Calculated properties

## Ni5Cu (space group P4/mmm), (101) surface, 4.8 Å film
PBEsol+SOC results
total magnetic moment per atom: 0.54 μB/atom

## Fe2NiAs (space group I-4)
optB88-vdW results
total magnetic moment per atom: 1.02 μB/atom

## CoAu5In2 (space group Pm)
HSE06 results
total magnetic moment per atom: 0.24 μB/atom

## NaTbSe2 (space group R-3m)
TM results
total magnetic moment per atom: 1.50 μB/atom

## MoFe2Pt3 (space group P4/mmm)
PBEsol results
total magnetic moment per atom: 1.09 μB/atom

## Mn3ReO6(0 1 0) surface (space group P21/c), 5.2 Å thick layer
r2SCAN+rVV10 results
remark: not the ground state
total magnetic moment per atom: 1.40 μB/atom

## MnCo3Ga4 (space group P4/mmm), (110) surface, 3.9 Å film
r2SCAN results
total magnetic moment per atom: 1.02 μB/atom

## Ca3MnGa3Ge2 (space group P-62m), (10-10) surface, 6.0 Å film
HISS results
total magnetic moment per atom: 0.47 μB/atom

## PdFeOTe (space group P4/nmm)
r2SCAN results
remark: doubtful: it relaxed to a cell whose proportions differ from the given one's by over 8%
total magnetic moment per atom: 1.09 μB/atom

## SmOF(0001) surface (space group R-3m), 6.4 Å thick layer
r2SCAN results
total magnetic moment per atom: 1.67 μB/atom

## MgPd2Cu, (110) film, about 11 Å thick, with Mn for the outermost Cu
WC results
total magnetic moment per atom: 0.45 μB/atom

## Na3Li3ZnNi2O6 (space group P31m)
HSE06 results
total magnetic moment per atom: 0.27 μB/atom

## Co2Pt2Cu(1 1 0) surface (space group Imm2), 6.4 Å thick layer
r2SCAN results
total magnetic moment per atom: 0.95 μB/atom

## HMnCl3 (space group P-1), two-dimensional crystal, 1 layer thick
r2SCAN results
remark: not the ground state
total magnetic moment per atom: 1.00 μB/atom

## Pt4Pd5Zn4, slab model of the (110) surface, roughly 14 angstroms thick, using the ordered phase's crystallographic axes, outermost platinum atoms replaced by nickel
HISS results
total magnetic moment per atom: 0.10 μB/atom

## PdNi4, slab model of the (110) surface, ~8 Å thick ({210} of the parent cubic lattice)
r2SCAN results
total magnetic moment per atom: 0.70 μB/atom

## EuCrO3, slab model of the (001) surface, approximately 8 Å thick, with S on the outermost O sites
r2SCAN results
total magnetic moment per atom: 1.80 μB/atom

## CoNi (space group P-6m2)
TPSS results
total magnetic moment per atom: 1.17 μB/atom
experimental value: Co0.5Ni0.5 (alloy, fcc, Fm-3m): saturation moment per atom 1.173 μB (298 K)

## M-GdNbO4(0 1 0) surface, 16.5 Å thick layer
HISS results
total magnetic moment per atom: 1.17 μB/atom

## Mn5ZnGa4 (space group P4/mmm), (110) surface, 7.6 Å film
HSE03 results
total magnetic moment per atom: 1.99 μB/atom

## MnFe2Co(11-20) surface (space group P-6m2), 4.9 Å thick layer
HSE06 results
total magnetic moment per atom: 2.98 μB/atom

## MnFeS3(1 1 0) surface (space group P21/m), 11.2 Å thick layer
HSE06 results
total magnetic moment per atom: 0.85 μB/atom

## TaMnNi5Rh (space group Pmmm)
LDA results
total magnetic moment per atom: 0.50 μB/atom

## Ag2Cu2TeO6 (space group C2/m), (010) surface, 4.4 Å film
r2SCAN results
remark: not the ground state
total magnetic moment per atom: 0.18 μB/atom